Computed values

r2SCAN on HSE06 geometries predicts that a nearest-neighbor Al<sub>Ga</sub>–Cd<sub>Ga</sub> pair in GaN (charge 0, spin 1/2, about Cs symmetry, nucleus: N with 3 Ga at 1.90 to 1.92 Å and 1 Cd at 2.14 Å, 3.55 Å from the atom with the most spin, mean of 2 alike) (remark: in a test radical the isotropic part was over 25% off the all-electron value) has an isotropic part of the nitrogen-14 hyperfine tensor of 3.13 MHz and a ¹⁴N anisotropic hyperfine constant b (A∥ = a + 2b) of 3.00 MHz.
HSE06 gives a nearest-neighbor Hf<sub>Al</sub>–O<sub>N</sub> pair in AlN (charge +1, spin 1/2, about C1 symmetry, nucleus: N with 4 Al at 1.88 to 1.89 Å, 3.55 Å from the atom with the most spin) an isotropic part of the nitrogen-14 hyperfine tensor of 28.8 MHz, a ¹⁴N anisotropic hyperfine constant b (A∥ = a + 2b) of 2.43 MHz, an e²Qq/h (¹⁴N) of 0.20 MHz, an EFG asymmetry parameter η of 0.73, a spin density integrated over the atom's Voronoi cell of 0.061 electrons and an integrated s spin density inside the atomic PAW sphere of 0.010 electrons.
PBEsol on HSE06 geometries gives a nearest-neighbor O<sub>N</sub>–V<sub>B</sub> pair in hexagonal BN (at the measured lattice, charge -1, spin 1/2, about C2v symmetry, nucleus: N with 3 B at 1.43 to 1.47 Å, 2.47 Å from the atom with the most spin, mean of 2 alike) an isotropic part of the nitrogen-14 hyperfine tensor of 7.60 MHz, a ¹⁴N anisotropic hyperfine constant b (A∥ = a + 2b) of 1.31 MHz, an e²Qq/h (¹⁴N) of -0.14 MHz and a spin density integrated over the atom's Voronoi cell of 0.021 electrons.